First-principles data

Within r²SCAN, a neutral N vacancy defect (site 6 of 6) in GaAl₅N₆ [P3m1] (supercell size: 48 atoms) is found to have a computed E_LUMO − E_HOMO of 0.000 eV.

Within HISS, a neutral vanadium interstitial in SrHfV₂O₈ [P3̄m1] (supercell size: 36 atoms) is found to have a computed E_LUMO − E_HOMO of 3.225 eV, a net spin magnetic moment per cell of 5 Bohr magnetons and a largest local spin magnetic moment μ_spin of 1.621 Bohr magnetons.

A substitutional P impurity at the Te site (3-fold site) in Ru₃Te₈ [R3̄] (site fraction 1/24) was studied in GGA-PBEsol, where its computed E_LUMO − E_HOMO equals 0.000 eV.

Within HSE, a substitutional Se impurity at the Br site in RbBrCl₂ [P6₃/mmc] (site fraction 1/8) is found to have a computed E_LUMO − E_HOMO of 1.575 eV, a net spin magnetic moment per cell of 1 Bohr magnetons and a largest local spin magnetic moment μ_spin of 0.534 Bohr magnetons.

Within HSE06+D3(BJ), Nb substituting for Hf (site 1 of 2) in Hf4ZrS10 [P-3m1] (1 in 12) is found to have a computed E_LUMO − E_HOMO of 0.286 eV, a net spin magnetic moment per cell of 1 Bohr magnetons and a largest local spin magnetic moment μ_spin of 0.678 Bohr magnetons.

A substitutional Hg impurity at the In site (site 2 of 4) in In₄Ga₂AsSb₅ [P3m1] (site fraction 1/12) was studied in HSE, where its computed E_LUMO − E_HOMO equals 0.000 eV.

Se substituting for Te (next to 3 Hg and 1 Mg) in MgHg2STe2 [Cm] (1 in 12) was studied in rVV10, where its computed E_LUMO − E_HOMO equals 0.046 eV.

Within GGA-PBEsol, Ag₂HgSnS₃Te [Cm] is found to have a computed E_LUMO − E_HOMO of 0.000 eV.